First-principles data

amorphous InGaZnO4 of low density (5.53 g/cm³), O atom (neighbours Ga at 1.85 Å (which has 4 O), Zn at 2.00 Å (4 O), In at 2.06 Å (4 O); 2.88 Å from the defect) at interstitial H (charge -1; as H on metal; nearest metals Zn at 1.7 Å, In at 1.9 Å, Ga at 3.1 Å, Ga at 3.4 Å and Zn at 3.4 Å) / DFT (r2SCAN) (remark: not checked against measurements; a learned potential made the glass; usually not the lowest form at this charge; without the cell's charged background, about 0.2 eV higher per unit of positive charge; with the core hole its sign may differ) / initial-state ΔBE(O 1s) vs. the O mean in the defect-free film -0.57 eV / initial-state O 1s core-level binding energy shift relative to the same atom in the defect-free structure -0.56 eV
non-crystalline In-Ga oxide of metal composition In:Ga = 1:5, O atom (bonded to 3 Ga; 3.35 Å from the defect) at interstitial H (charge +1; as a hydroxyl; nearest metals Ga at 2.5 Å, Ga at 2.5 Å, Ga at 2.7 Å, Ga at 2.8 Å and Ga at 3.1 Å) / DFT (r2SCAN) (remark: not checked against measurements; a learned potential made the glass; without the cell's charged background, about 0.2 eV higher per unit of positive charge; with the core hole its sign may differ) / initial-state ΔBE(O 1s) vs. the O mean in the defect-free film -0.16 eV / initial-state O 1s core-level binding energy shift relative to the same atom in the defect-free structure 0.18 eV
non-crystalline In-Zn oxide of metal composition In:Zn = 5:1, O atom (bonded to 3 In; to 4 In without the defect; 2.77 Å from the defect) at interstitial H (charge -1; as a hydroxyl; nearest metals In at 2.4 Å, In at 2.6 Å, In at 2.6 Å, In at 2.9 Å and In at 3.0 Å) / DFT (r2SCAN) (remark: not checked against measurements; a learned potential made the glass; it may ionize in a larger cell; metals trap two of the electrons, and in HSE06 such forms are almost never as stable as charge +1; includes a lasting rearrangement of the glass; without the cell's charged background, about 0.2 eV higher per unit of positive charge; with the core hole its sign may differ) / initial-state ΔBE(O 1s) vs. the O mean in the defect-free film -0.58 eV / initial-state O 1s core-level binding energy shift relative to the same atom in the defect-free structure -0.66 eV
a-In–Ga–Zn–O with cation ratio In:Ga:Zn = 2:1:3, O atom (bonded to 2 In and 1 Ga; 1.78 Å from the defect) at interstitial H (charge +1; as a hydroxyl; nearest metals Ga at 2.4 Å, In at 2.6 Å, In at 2.7 Å, In at 2.8 Å and In at 3.1 Å) / DFT (r2SCAN) (remark: not checked against measurements; a learned potential made the glass; without the cell's charged background, about 0.2 eV higher per unit of positive charge; with the core hole its sign may differ) / initial-state ΔBE(O 1s) vs. the O mean in the defect-free film 0.28 eV / initial-state O 1s core-level binding energy shift relative to the same atom in the defect-free structure 0.22 eV
a-In–Ga–Zn–O with cation ratio In:Ga:Zn = 1:4:1, O atom (bonded to 3 Ga; 2.30 Å from the defect) at an O vacancy holding one H (charge -1; as H on metal; the missing O was bonded to 1 In and 2 Ga; nearest metals Ga at 1.5 Å, In at 1.6 Å, Ga at 2.3 Å, Ga at 3.3 Å and Zn at 3.6 Å) / DFT (r2SCAN) (remark: not checked against measurements; a learned potential made the glass; metals trap two of the electrons, and in HSE06 such forms are almost never as stable as charge +1; without the cell's charged background, about 0.2 eV higher per unit of positive charge; with the core hole its sign may differ) / initial-state ΔBE(O 1s) vs. the O mean in the defect-free film 0.66 eV / initial-state O 1s core-level binding energy shift relative to the same atom in the defect-free structure -0.29 eV
non-crystalline In-Ga oxide of metal composition In:Ga = 1:2, O atom (bonded to 2 In and 2 Ga; 2.72 Å from the defect) at an O vacancy (charge +2; the missing O was bonded to 2 In and 2 Ga; nearest metals In at 2.1 Å, Ga at 2.4 Å, Ga at 2.5 Å, In at 2.5 Å and Ga at 3.6 Å) / DFT (r2SCAN) (remark: not checked against measurements; a learned potential made the glass; without the cell's charged background, about 0.2 eV higher per unit of positive charge; with the core hole its sign may differ) / initial-state ΔBE(O 1s) vs. the O mean in the defect-free film -0.21 eV / initial-state O 1s core-level binding energy shift relative to the same atom in the defect-free structure 0.24 eV
a-In–Ga–Zn–O with cation ratio In:Ga:Zn = 2:2:1, O atom (neighbours Ga at 1.88 Å (which has 4 O), Zn at 1.96 Å (4 O), In at 2.06 Å (6 O)), defect-free quenched configuration #4 / DFT (r2SCAN) (remark: not checked against measurements; a learned potential made the glass) / initial-state ΔBE(O 1s) vs. the O mean in the defect-free film -0.79 eV
amorphous Ga-Zn oxide (Ga:Zn = 5:1), O atom (bonded to 4 Ga; to 3 Ga without the defect; 3.70 Å from the defect) at an O vacancy holding one H (charge +1; as H on metal; the missing O was bonded to 3 Ga; nearest metals Ga at 1.7 Å, Ga at 1.8 Å, Ga at 2.2 Å, Ga at 3.5 Å and Ga at 3.5 Å) / DFT (r2SCAN) (remark: not checked against measurements; a learned potential made the glass; without the cell's charged background, about 0.2 eV higher per unit of positive charge; with the core hole its sign may differ) / initial-state ΔBE(O 1s) vs. the O mean in the defect-free film 0.20 eV / initial-state O 1s core-level binding energy shift relative to the same atom in the defect-free structure -0.02 eV
a-In–Ga–Zn–O with cation ratio In:Ga:Zn = 4:1:1, O atom (bonded to 3 In and 1 Zn; 3.90 Å from the defect) at an O vacancy holding two H (charge 0; as two H on metals; the missing O was bonded to 3 In and 1 Ga; nearest metals In at 2.2 Å, In at 2.2 Å, In at 2.2 Å, Ga at 2.3 Å and In at 3.1 Å) / DFT (r2SCAN) (remark: not checked against measurements; a learned potential made the glass; with the core hole its sign may differ) / initial-state ΔBE(O 1s) vs. the O mean in the defect-free film 0.14 eV / initial-state O 1s core-level binding energy shift relative to the same atom in the defect-free structure 0.20 eV
a-In–Ga–Zn–O with cation ratio In:Ga:Zn = 5:1:3, O atom (bonded to 3 In and 1 Zn; 3.91 Å from the defect) at interstitial H (charge +1; as a hydroxyl; nearest metals In at 2.5 Å, In at 2.5 Å, In at 3.0 Å, In at 3.0 Å and In at 3.0 Å) / DFT (r2SCAN) (remark: not checked against measurements; a learned potential made the glass; without the cell's charged background, about 0.2 eV higher per unit of positive charge; with the core hole its sign may differ) / initial-state ΔBE(O 1s) vs. the O mean in the defect-free film 0.20 eV / initial-state O 1s core-level binding energy shift relative to the same atom in the defect-free structure 0.27 eV
a-In–Ga–Zn–O with cation ratio In:Ga:Zn = 2:1:1, O atom (bonded to 3 In and 1 Ga; 3.17 Å from the defect) at interstitial H (charge -1; as H on metal; nearest metals In at 1.7 Å, In at 2.1 Å, Zn at 2.5 Å, In at 3.2 Å and In at 3.4 Å) / DFT (r2SCAN) (remark: not checked against measurements; a learned potential made the glass; usually not the lowest form at this charge; includes a lasting rearrangement of the glass; without the cell's charged background, about 0.2 eV higher per unit of positive charge; with the core hole its sign may differ) / initial-state ΔBE(O 1s) vs. the O mean in the defect-free film 0.24 eV / initial-state O 1s core-level binding energy shift relative to the same atom in the defect-free structure 0.15 eV
a-In–Ga–Zn–O with cation ratio In:Ga:Zn = 3:2:1, O atom (bonded to 3 In and 1 Ga; 2.88 Å from the defect) at an O vacancy (charge +2; the missing O was bonded to 2 In and 2 Ga; nearest metals In at 2.2 Å, Ga at 2.2 Å, Ga at 2.3 Å, In at 2.4 Å and In at 3.0 Å) / DFT (r2SCAN) (remark: not checked against measurements; a learned potential made the glass; includes a lasting rearrangement of the glass; without the cell's charged background, about 0.2 eV higher per unit of positive charge; with the core hole its sign may differ) / initial-state ΔBE(O 1s) vs. the O mean in the defect-free film 0.35 eV / initial-state O 1s core-level binding energy shift relative to the same atom in the defect-free structure 0.28 eV
non-crystalline In-Ga oxide of metal composition In:Ga = 3:1, O atom (bonded to 3 In and 1 Ga; 3.50 Å from the defect) at interstitial H (charge +1; as a hydroxyl; nearest metals In at 2.8 Å, Ga at 2.9 Å, In at 2.9 Å, In at 3.1 Å and In at 3.1 Å) / DFT (r2SCAN) (remark: not checked against measurements; a learned potential made the glass; includes a lasting rearrangement of the glass; without the cell's charged background, about 0.2 eV higher per unit of positive charge; with the core hole its sign may differ) / initial-state ΔBE(O 1s) vs. the O mean in the defect-free film 0.33 eV / initial-state O 1s core-level binding energy shift relative to the same atom in the defect-free structure 0.04 eV
a-In–Ga–Zn–O with cation ratio In:Ga:Zn = 2:3:1, O atom (bonded to 1 In, 1 Ga and 1 Zn; 3.45 Å from the defect) at interstitial H (charge -1; as H on metal; nearest metals Zn at 1.6 Å, Ga at 2.6 Å, Ga at 2.7 Å, Ga at 3.1 Å and Ga at 3.1 Å) / DFT (r2SCAN) (remark: not checked against measurements; a learned potential made the glass; usually not the lowest form at this charge; without the cell's charged background, about 0.2 eV higher per unit of positive charge; with the core hole its sign may differ) / initial-state ΔBE(O 1s) vs. the O mean in the defect-free film -0.46 eV / initial-state O 1s core-level binding energy shift relative to the same atom in the defect-free structure 0.01 eV
non-crystalline Ga-Zn oxide of metal composition Ga:Zn = 2:1, O atom (neighbours Ga at 1.87 Å (which has 5 O), Ga at 1.92 Å (3 O), Zn at 1.93 Å (4 O); 3.07 Å from the defect) at an O vacancy (charge 0; the missing O was bonded to 3 Ga; nearest metals Ga at 1.6 Å, Ga at 1.7 Å, Ga at 2.4 Å, Ga at 2.8 Å and Zn at 3.1 Å) / DFT (r2SCAN) (remark: not checked against measurements; a learned potential made the glass; includes a lasting rearrangement of the glass; with the core hole its sign may differ) / initial-state ΔBE(O 1s) vs. the O mean in the defect-free film -0.95 eV / initial-state O 1s core-level binding energy shift relative to the same atom in the defect-free structure -0.48 eV
a-In–Ga–Zn–O with cation ratio In:Ga:Zn = 1:1:2, O atom (bonded to 2 In and 1 Zn; 2.77 Å from the defect) at interstitial H (charge +1; as a hydroxyl; nearest metals In at 2.5 Å, Zn at 2.5 Å, In at 2.7 Å, In at 2.7 Å and Zn at 2.7 Å) / DFT (r2SCAN) (remark: not checked against measurements; a learned potential made the glass; without the cell's charged background, about 0.2 eV higher per unit of positive charge; with the core hole its sign may differ) / initial-state ΔBE(O 1s) vs. the O mean in the defect-free film -0.22 eV / initial-state O 1s core-level binding energy shift relative to the same atom in the defect-free structure 0.18 eV
a-In–Ga–Zn–O with cation ratio In:Ga:Zn = 1:1:4, O atom (neighbours In at 2.05 Å (which has 4 O), In at 2.25 Å (6 O), In at 2.27 Å (6 O), Zn at 2.28 Å (4 O); 1.96 Å from the defect) at an O vacancy (charge +2; the missing O was bonded to 1 In and 3 Zn; nearest metals Zn at 1.9 Å, Zn at 2.1 Å, In at 2.2 Å, Zn at 2.5 Å and Zn at 3.6 Å) / DFT (r2SCAN) (remark: not checked against measurements; a learned potential made the glass; without the cell's charged background, about 0.2 eV higher per unit of positive charge; with the core hole its sign may differ) / initial-state ΔBE(O 1s) vs. the O mean in the defect-free film 0.73 eV / initial-state O 1s core-level binding energy shift relative to the same atom in the defect-free structure 0.70 eV
a-In–Ga–Zn–O with cation ratio In:Ga:Zn = 3:1:2, O atom (bonded to 3 In and 1 Zn; 3.34 Å from the defect) at an O vacancy holding one H (charge +1; as H on metal; the missing O was bonded to 4 In; nearest metals In at 2.1 Å, In at 2.3 Å, In at 2.3 Å, In at 2.5 Å and Ga at 3.5 Å) / DFT (r2SCAN) (remark: not checked against measurements; a learned potential made the glass; without the cell's charged background, about 0.2 eV higher per unit of positive charge; with the core hole its sign may differ) / initial-state ΔBE(O 1s) vs. the O mean in the defect-free film -0.36 eV / initial-state O 1s core-level binding energy shift relative to the same atom in the defect-free structure 0.03 eV
amorphous In-Ga-Zn oxide (In:Ga:Zn = 2:1:2), O atom (bonded to 1 In, 1 Ga and 1 Zn; 2.89 Å from the defect) at an O vacancy (charge 0; the missing O was bonded to 1 In, 1 Ga and 2 Zn; nearest metals Zn at 1.6 Å, Ga at 1.8 Å, Zn at 1.8 Å, In at 2.9 Å and Zn at 3.4 Å) / DFT (r2SCAN) (remark: not checked against measurements; a learned potential made the glass; with the core hole its sign may differ) / initial-state ΔBE(O 1s) vs. the O mean in the defect-free film 0.18 eV / initial-state O 1s core-level binding energy shift relative to the same atom in the defect-free structure -0.23 eV
amorphous Hf0.5Zr0.5O2 on amorphous SiO2, model's only O atom bonded to four Hf in the amorphous Hf0.5Zr0.5O2 in a stack / PBEsol on HSE06 geometries (remark: atoms' shifts narrowly missed their lab check; one small model of the interface) / initial-state ΔE_B(O 1s) relative to the mean E_B inside amorphous Hf0.5Zr0.5O2 -0.07 eV
non-crystalline Ga2O3, O atom (bonded to 3 Ga; 2.59 Å from the defect) at an O vacancy (charge 0; the missing O was bonded to 2 Ga; nearest metals Ga at 1.3 Å, Ga at 1.6 Å, Ga at 3.0 Å, Ga at 3.5 Å and Ga at 3.7 Å) / DFT (r2SCAN) (remark: not checked against measurements; a learned potential made the glass; includes a lasting rearrangement of the glass; with the core hole its sign may differ) / initial-state ΔBE(O 1s) vs. the O mean in the defect-free film -0.04 eV / initial-state O 1s core-level binding energy shift relative to the same atom in the defect-free structure -0.07 eV
a-In–Ga–Zn–O with cation ratio In:Ga:Zn = 4:2:3, O atom (bonded to 3 In and 1 Ga; 2.76 Å from the defect) at an O vacancy holding one H (charge -1; as H on metal; the missing O was bonded to 3 In and 1 Zn; nearest metals In at 1.9 Å, In at 2.2 Å, In at 2.2 Å, In at 2.4 Å and Zn at 2.9 Å) / DFT (r2SCAN) (remark: not checked against measurements; a learned potential made the glass; it may ionize in a larger cell; metals trap two of the electrons, and in HSE06 such forms are almost never as stable as charge +1; without the cell's charged background, about 0.2 eV higher per unit of positive charge; with the core hole its sign may differ) / initial-state ΔBE(O 1s) vs. the O mean in the defect-free film 0.35 eV / initial-state O 1s core-level binding energy shift relative to the same atom in the defect-free structure 0.23 eV
non-crystalline In-Zn oxide of metal composition In:Zn = 1:1, O atom (bonded to 3 In and 1 Zn; 2.72 Å from the defect) at interstitial H (charge -1; as H on metal; nearest metals Zn at 1.7 Å, Zn at 1.8 Å, In at 2.2 Å, Zn at 3.3 Å and Zn at 3.3 Å) / DFT (r2SCAN) (remark: not checked against measurements; a learned potential made the glass; usually not the lowest form at this charge; includes a lasting rearrangement of the glass; without the cell's charged background, about 0.2 eV higher per unit of positive charge; with the core hole its sign may differ) / initial-state ΔBE(O 1s) vs. the O mean in the defect-free film -0.56 eV / initial-state O 1s core-level binding energy shift relative to the same atom in the defect-free structure -0.07 eV
a-In–Ga–Zn–O with cation ratio In:Ga:Zn = 1:3:6, O atom (bonded to 2 Ga and 1 Zn; 2.90 Å from the defect) at an O vacancy holding one H (charge -1; as H on metal; the missing O was bonded to 1 In, 1 Ga and 1 Zn; nearest metals Ga at 2.1 Å, Zn at 2.3 Å, Zn at 3.1 Å, In at 3.4 Å and Zn at 3.5 Å) / DFT (r2SCAN) (remark: not checked against measurements; a learned potential made the glass; it may ionize in a larger cell; metals trap two of the electrons, and in HSE06 such forms are almost never as stable as charge +1; without the cell's charged background, about 0.2 eV higher per unit of positive charge; with the core hole its sign may differ) / initial-state ΔBE(O 1s) vs. the O mean in the defect-free film -0.05 eV / initial-state O 1s core-level binding energy shift relative to the same atom in the defect-free structure -0.12 eV